Compound; Case; Method; Remark; log10 of the upper limit to the rate constant in s⁻¹ at 300 °C in 100 Pa of N2
gas-phase reaction Al(N(CH3)2)(C2H5)2 → Al(C2H5)2 + N(CH3)2; -; a collision-limit estimate on ωB97M(2)//PBE0-D3(BJ) with Lindemann falloff; not checked against measurements; -16.8
gas-phase reaction AlH2(CH3) → AlH(CH3) + H; -; a collision-limit estimate on CCSD(T)//PBE0-D3(BJ) with Lindemann falloff; not checked against measurements; -16.1
gas-phase reaction MoO2I → MoOI + O; -; a collision-limit estimate on ωB97M(2)//PBE0-D3(BJ) with Lindemann falloff; not checked against measurements; -42.6
gas-phase reaction Al(N(CH3)2)2F → Al(N(CH3)2)2 + F; -; a collision-limit estimate on CCSD(T)//PBE0-D3(BJ) with Lindemann falloff; not checked against measurements; -43.4
gas-phase reaction dmbd → CH3C(CH2)CCH2 + CH3; dmbd: 2,3-dimethylbutadiene; a collision-limit estimate on ωB97M-V//PBE0-D3(BJ) with Lindemann falloff; not checked against measurements; -14.6
gas-phase reaction Ru(Me-amd)2(CO)2 → RuH(Me-amd)(CO)2 + CH3NC(CH3)NCH2; Me-amd: N,N'-dimethylacetamidinate; transition-state theory on ωB97M(2)//PBE0-D3(BJ) with Lindemann falloff; "the same calculation in ωB97M-V missed its lab check on main-group rates; the saddle lies below the separated products; a bond opens before this saddle, over an unknown barrier"; 1.1
the gas-phase reaction CH3 → CH2 + H; -; a collision-limit estimate on ωB97M(2)//PBE0-D3(BJ) with Lindemann falloff; not checked against measurements; -30.3
the gas-phase reaction CH3C(CH2)OH → CH2C(CH2)OH + H; -; a collision-limit estimate on ωB97M(2)//PBE0-D3(BJ) with Lindemann falloff; not checked against measurements; -17.9
gas-phase reaction TaCp(CO)4 → Ta(CO)4 + Cp; -; a collision-limit estimate on ωB97M-V//PBE0-D3(BJ) with Lindemann falloff; not checked against measurements; -27.3
the gas-phase reaction Al(CH3)2Br → Al(CH3)2 + Br; -; a collision-limit estimate on ωB97M(2)//PBE0-D3(BJ) with Lindemann falloff; not checked against measurements; -24.4
gas-phase reaction NH2CH2CH2NH2 → CH2CH2NH2 + NH2; -; a collision-limit estimate on r²SCAN-D4//PBE0-D3(BJ) with Lindemann falloff; not checked against measurements; -10.6
gas-phase reaction Rh(cod)Cp → RhCp + cod; cod: 1,5-cyclooctadiene; a collision-limit estimate on ωB97M(2)//PBE0-D3(BJ) with Lindemann falloff; "not checked against measurements; the products need a change of spin"; -16.0
gas-phase reaction Al(CH3CH(CH2)CH3)2(CH3O) → Al(CH3CH(CH2)CH3)(CH3O) + CH3CH(CH2)CH3; -; a collision-limit estimate on ωB97M-V//PBE0-D3(BJ) with Lindemann falloff; not checked against measurements; -10.3
gas-phase reaction Al(CH3CH(CH3)O)Cl2 → AlCl2 + CH3CH(CH3)O; -; a collision-limit estimate on PBE0-D3(BJ) with Lindemann falloff; not checked against measurements; -21.2
the gas-phase reaction N2 → 2 N; -; a collision-limit estimate on r²SCAN-D4//PBE0-D3(BJ) with Lindemann falloff; not checked against measurements; -75.9
gas-phase reaction Ir(EtCp)(cod) → Ir(cyclo[C(CH2)CHCHCHCH])(cod) + CH3; cod: 1,5-cyclooctadiene; a collision-limit estimate on PBE0-D3(BJ) with Lindemann falloff; not checked against measurements; -10.6